DFT results

## MnAuNiIn (#216)
DFT-PBEsol results
D(E) averaged from about 0.2 eV below to about 0.2 eV above EF: 0.571 states/eV per atom
Fermi velocity averaged over the Fermi surface: 5.765 10⁵ m/s
spin polarization near the Fermi level: -29.09 %
largest on-site spin moment: 3.591 μB

## NiCuIn (#156)
DFT (LDA) results
D(E) averaged from about 0.2 eV below to about 0.2 eV above EF: 0.448 states/eV per atom

## tungsten diphosphide (WP2) (#12)
DFT-PBE results
D(E) averaged from about 0.2 eV below to about 0.2 eV above EF: 0.296 states/eV per atom

## CrTi2HfN4 (#47), under biaxial strain of -2% in the (001) plane
DFT-PBEsol results
D(E) averaged from about 0.2 eV below to about 0.2 eV above EF: 0.370 states/eV per atom
spin polarization near the Fermi level: -4.12 %
largest on-site spin moment: 1.702 μB
energy relative to the unstrained structure: 15.07 meV per atom
avg. in-plane stress (+ = tension): -12.54 GPa

## PbCdSSe (P4/mmm)
SCAN results
D(E) averaged from about 0.2 eV below to about 0.2 eV above EF: 0.114 states/eV per atom

## Cd6SiGeO2 (Imm2)
DFT-PBEsol results
D(E) averaged from about 0.2 eV below to about 0.2 eV above EF: 0.202 states/eV per atom

## TiIrPd2Si4 (#6), under biaxial strain of +2% in the (001) plane
DFT (LDA) results
D(E) averaged from about 0.2 eV below to about 0.2 eV above EF: 0.309 states/eV per atom

## Cu2Br3 (#167)
DFT-PBE results
D(E) averaged from about 0.2 eV below to about 0.2 eV above EF: 0.645 states/eV per atom
spin polarization near the Fermi level: -98.73 %
largest on-site spin moment: 0.290 μB

## L12 NiPd3
DFT (LDA) results
D(E) averaged from about 0.2 eV below to about 0.2 eV above EF: 1.759 states/eV per atom
Fermi velocity averaged over the Fermi surface: 2.682 10⁵ m/s
spin polarization near the Fermi level: -51.98 %
isotropic shear modulus μ (Hill approximation): 71.60 GPa
VRH Young's modulus: 194.7 GPa
C11: 287.0 GPa

## Li2Sn2C3 (#160), P = 6 GPa
DFT-PBEsol results
D(E) averaged from about 0.2 eV below to about 0.2 eV above EF: 0.308 states/eV per atom

## CdHgAsCl (#156), P = 1 GPa
DFT (LDA) results
D(E) averaged from about 0.2 eV below to about 0.2 eV above EF: 0.179 states/eV per atom

## VTiCN (#160), ε_[0001] = -1.2%, uniaxial
DFT-r2SCAN results
D(E) averaged from about 0.2 eV below to about 0.2 eV above EF: 0.419 states/eV per atom
Fermi velocity averaged over the Fermi surface: 4.370 10⁵ m/s
energy relative to the unstrained structure: 2.222 meV per atom
uniaxial stress (tension positive): -6.084 GPa

## MnFe3 (R-3m), +0.5% biaxial strain in the (11-20) plane
DFT-PBEsol results
D(E) averaged from about 0.2 eV below to about 0.2 eV above EF: 1.172 states/eV per atom
Fermi velocity averaged over the Fermi surface: 2.692 10⁵ m/s
spin polarization near the Fermi level: 50.84 %
largest on-site spin moment: 2.052 μB
energy relative to the unstrained structure: 0.760 meV per atom
avg. in-plane stress (+ = tension): 2.230 GPa

## tungsten triselenide (WSe3) (#129)
DFT (LDA) results
D(E) averaged from about 0.2 eV below to about 0.2 eV above EF: 0.338 states/eV per atom

## CuAlO2 (I-42d), +2.4% biaxial strain in the (001) plane, other dimensions held
DFT-PBE results
remark: doubtful
D(E) averaged from about 0.2 eV below to about 0.2 eV above EF: 0.084 states/eV per atom

## Zr3S4 (#65), under biaxial strain of +1.5% in the (100) plane
DFT-PBE results
D(E) averaged from about 0.2 eV below to about 0.2 eV above EF: 0.503 states/eV per atom
avg. in-plane stress (+ = tension): 2.323 GPa

## Fe2CuNi5 (#47), under biaxial strain of -0.5% in the (001) plane
DFT-PBE results
D(E) averaged from about 0.2 eV below to about 0.2 eV above EF: 0.757 states/eV per atom
spin polarization near the Fermi level: -54.20 %
largest on-site spin moment: 2.911 μB
energy relative to the unstrained structure: 0.403 meV per atom
avg. in-plane stress (+ = tension): -1.164 GPa

## W2Ag (#69), ε_[100] = -1.5%, uniaxial
SCAN results
D(E) averaged from about 0.2 eV below to about 0.2 eV above EF: 0.679 states/eV per atom
Fermi velocity averaged over the Fermi surface: 5.204 10⁵ m/s

## NbSeS, two-dimensional structure, lattice fixed to that of MoSeS
DFT-PBEsol results
D(E) averaged from about 0.2 eV below to about 0.2 eV above EF: 0.949 states/eV per atom

## HfZr3C3N (#160), under biaxial strain of +2.4% in the (0001) plane
AM05 results
D(E) averaged from about 0.2 eV below to about 0.2 eV above EF: 0.155 states/eV per atom

## CoNbO4 (#65), P = 15 GPa
DFT-PBEsol results
D(E) averaged from about 0.2 eV below to about 0.2 eV above EF: 0.339 states/eV per atom

## rutile WO2 (P42/mnm)
DFT-PBEsol results
D(E) averaged from about 0.2 eV below to about 0.2 eV above EF: 0.280 states/eV per atom

## Ti2CN (#166)
DFT-PBE results
D(E) averaged from about 0.2 eV below to about 0.2 eV above EF: 0.339 states/eV per atom
Fermi velocity averaged over the Fermi surface: 5.863 10⁵ m/s

## Al2Se2Te (#160), lattice fixed to that of Ga2Se2Te
DFT (LDA) results
D(E) averaged from about 0.2 eV below to about 0.2 eV above EF: 0.195 states/eV per atom

## ReMoS2Te2 (#156), under biaxial strain of +0.8% in the (0001) plane
PBE+D3(BJ) results
D(E) averaged from about 0.2 eV below to about 0.2 eV above EF: 0.445 states/eV per atom
energy relative to the unstrained structure: 1.319 meV per atom
avg. in-plane stress (+ = tension): 1.317 GPa

## SnTiC2 (#166), under biaxial strain of -1.2% in the (0001) plane
PW91 results
D(E) averaged from about 0.2 eV below to about 0.2 eV above EF: 0.212 states/eV per atom
Fermi velocity averaged over the Fermi surface: 5.153 10⁵ m/s

## CoAgSn2 (Pmn21)
AM05 results
D(E) averaged from about 0.2 eV below to about 0.2 eV above EF: 0.441 states/eV per atom

## PtCoPd (#107)
LAK results
D(E) averaged from about 0.2 eV below to about 0.2 eV above EF: 0.590 states/eV per atom
Fermi velocity averaged over the Fermi surface: 5.503 10⁵ m/s
spin polarization near the Fermi level: -52.42 %
largest on-site spin moment: 2.275 μB

## NbWTe4 (#187), under biaxial strain of -3% in the (0001) plane
rev-vdW-DF2 results
D(E) averaged from about 0.2 eV below to about 0.2 eV above EF: 0.714 states/eV per atom
energy relative to the unstrained structure: 21.84 meV per atom
avg. in-plane stress (+ = tension): -4.259 GPa

## Mo2PtAg (#25), ε_[001] = +2%, uniaxial
DFT-PBE results
D(E) averaged from about 0.2 eV below to about 0.2 eV above EF: 0.624 states/eV per atom
Fermi velocity averaged over the Fermi surface: 3.704 10⁵ m/s
energy relative to the unstrained structure: 5.066 meV per atom
uniaxial stress (tension positive): 5.052 GPa

## PdSn4 (#68)
DFT-PBE results
D(E) averaged from about 0.2 eV below to about 0.2 eV above EF: 0.331 states/eV per atom

## SnSi3Ge4 (P3m1)
GFN1-xTB (tight binding) results
D(E) averaged from about 0.2 eV below to about 0.2 eV above EF: 0.102 states/eV per atom